Calculated properties

Crystal; Space group; Case; Method; Remark; Result
Sr₃Ir₄Sn₄; I4̄2m; neutral vacancy on the Sn sublattice (VSn), 33-site supercell; HISS; -; density of states within about 0.4 eV of the Fermi energy 0.413 states/eV per atom
SnCo3Ge2; P6/mmm; neutral Co-on-Sn antisite, 36-atom cell; SOGGA; -; "density of states within about 0.4 eV of the Fermi energy 0.699 states/eV per atom; electron spin polarization in an energy window around EF -8.88 %; total spin moment per cell 4.181 Bohr magnetons; maximum local spin moment 2.179 Bohr magnetons"
Ta3NbRu4; P4/mmm; Ni substituting for Ru (site 1 of 4), 12.5% Ni; OFR2; -; density of states within about 0.4 eV of the Fermi energy 0.848 states/eV per atom
CaAg₅F₈; I4̄; -; PBEsol; -; density of states within about 0.4 eV of the Fermi energy 0.474 states/eV per atom
Mn₃Fe₄Co; C2/m; neutral vacancy on the Mn sublattice (VMn) (next to 2 Co, 4 Fe and 2 Mn), 32-site supercell; r2SCAN+rVV10; doubtful: the cell may not be fully relaxed; "density of states within about 0.4 eV of the Fermi energy 0.721 states/eV per atom; electron spin polarization in an energy window around EF -44.25 %; total spin moment per cell 88.99 Bohr magnetons; maximum local spin moment 3.635 Bohr magnetons"
La₂IrIn₈; Cmmm; Sr-for-La substitution (SrLa), site fraction 1/6; r2SCAN+SOC; -; density of states within about 0.4 eV of the Fermi energy 0.388 states/eV per atom
LaIrGe; P6₃/mmc; neutral Ir antisite on the Ge site (IrGe), 24-site supercell; HSE06; -; density of states within about 0.4 eV of the Fermi energy 0.588 states/eV per atom
NbW2Ge2Si4; Fmm2; -; HSE06; -; density of states within about 0.4 eV of the Fermi energy 0.181 states/eV per atom
CaCuIn4; P21/m; neutral In-on-Cu antisite, 24-atom cell; mBEEF; -; density of states within about 0.4 eV of the Fermi energy 0.313 states/eV per atom
Si₃CGe₂; Cm; neutral native Ge interstitial (Geᵢ), 36-site supercell; LAK; -; density of states within about 0.4 eV of the Fermi energy 0.047 states/eV per atom
Ta₂W₃S₈Se₂; P1; Sb-for-Ta substitution (SbTa) (site 2 of 2), site fraction 1/4; r2SCAN+D3(BJ); doubtful: the average over energy may be far from the value at the Fermi level itself, and can even change the other way; density of states within about 0.4 eV of the Fermi energy 0.241 states/eV per atom
RuCu₃Zn₄; P4/mmm; Al-for-Zn substitution (AlZn), site fraction 1/16; r2SCAN+SOC; -; density of states within about 0.4 eV of the Fermi energy 0.358 states/eV per atom
PtNi2Si3; R3m; Al substituting for Si (site 1 of 3), 1 in 12; r2SCAN+SOC; -; density of states within about 0.4 eV of the Fermi energy 0.383 states/eV per atom
Sr2IrBiO6; P-1; -; LDA; not the ground state; "density of states within about 0.4 eV of the Fermi energy 0.543 states/eV per atom; electron spin polarization in an energy window around EF -10.88 %; maximum local spin moment 0.430 Bohr magnetons"
PtPd₃Ga₄; R3; Au-for-Pd substitution (AuPd), site fraction 1/12; HSEsol; -; density of states within about 0.4 eV of the Fermi energy 0.154 states/eV per atom
Sc₄Ag₂InAl; R3̄m; neutral In antisite on the Ag site (InAg), 32-site supercell; PBEsol; -; density of states within about 0.4 eV of the Fermi energy 0.838 states/eV per atom
W₃O₈; P2/c; Ta-for-W substitution (TaW) (site 1 of 2), dopant: Ta, 8.33%; r2SCAN+SOC; doubtful: the average over energy may be far from the value at the Fermi level itself, and can even change the other way; density of states within about 0.4 eV of the Fermi energy 0.350 states/eV per atom
Ca₂PtSi; R3m; -; HSEsol; -; density of states within about 0.4 eV of the Fermi energy 0.514 states/eV per atom
CrB-type HfPt; -; neutral vacancy on the Pt sublattice (VPt), 24-site supercell; r²SCAN; -; density of states within about 0.4 eV of the Fermi energy 0.530 states/eV per atom
Sc₅AuAl₄; P4/mmm; -; r²SCAN; -; density of states within about 0.4 eV of the Fermi energy 0.626 states/eV per atom
ordered Sn₀.₆Ge₀.₄; Imm2; -; r²SCAN; -; density of states within about 0.4 eV of the Fermi energy 0.077 states/eV per atom
HfPt₄Se₁₀; P3̄m1; neutral vacancy on the Se sublattice (VSe) (site 3 of 5), 45-site supercell; GFN1-xTB (tight binding); -; density of states within about 0.4 eV of the Fermi energy 0.392 states/eV per atom
Co₇Ni₂Cu; P3m1; Ru-for-Co substitution (RuCo) (site 4 of 7), dopant: Ru, 14.3%; LDA (VWN); -; "density of states within about 0.4 eV of the Fermi energy 1.136 states/eV per atom; electron spin polarization in an energy window around EF -41.17 %; total spin moment per cell 10.29 Bohr magnetons; maximum local spin moment 1.664 Bohr magnetons"
VPd₁₁; Cmmm; -; r2SCAN+SOC; -; density of states within about 0.4 eV of the Fermi energy 1.115 states/eV per atom
Ti₂Co₃NiSi₃Ge; P1; -; PBEsol; -; "density of states within about 0.4 eV of the Fermi energy 0.712 states/eV per atom; Ti₂Co₃NiSi₄–Ti₂Co₃NiGe₄ mixing energy (C222 endmembers as reference) 1.318 meV/atom"
Ra₂ScWO₆; Fm3̄m; neutral W antisite on the Sc site (WSc), 40-site supercell; PBEsol; -; density of states within about 0.4 eV of the Fermi energy 0.262 states/eV per atom
Sr3Nb4O12; Im-3; W substituting for Nb, 1 in 8; HSE06; -; density of states within about 0.4 eV of the Fermi energy 0.171 states/eV per atom
MoAl5; P6322; -; TM; -; density of states within about 0.4 eV of the Fermi energy 0.199 states/eV per atom
Ca₅Ir₃O₁₂; P6̄2m; -; mBEEF; -; density of states within about 0.4 eV of the Fermi energy 0.499 states/eV per atom
Zr₂TiSn; P4/mmm; Hf-for-Zr substitution (HfZr), site fraction 1/16; HSE06; -; density of states within about 0.4 eV of the Fermi energy 0.890 states/eV per atom
Au₂AgSn; P4/mmm; Cd-for-Ag substitution (CdAg), site fraction 1/8; HSEsol; -; density of states within about 0.4 eV of the Fermi energy 0.250 states/eV per atom
Ta4MoSSe9; R3m; neutral S-on-Se antisite (site 2 of 9), 45-atom cell; TASK; -; density of states within about 0.4 eV of the Fermi energy 0.490 states/eV per atom